DFT results

We ran DFT-PBEsol on A15 Nb3Al (-1.5% [001] uniaxial strain) and found that its DOS within ~0.2 eV of E_F is 1.446 states/eV per atom, its E(ε) − E(0) is 1.525 meV/atom and its σ_uniaxial (tensile > 0) is -2.580 GPa.
When NiAg4 [Immm, #71] is calculated with EAM (force field), the K_0 is 113 GPa.
When ZrMo2S8 [P-3m1, #164] is calculated with PET-OMAD-S+D3(BJ) (machine-learned potential), the atomic volume is 23 A^3/atom.
We ran DFT (LDA) on SiO2 [P6222] (remark: doubtful) and found that its harmonic mean of the directional hole effective masses is 2.674 m_0.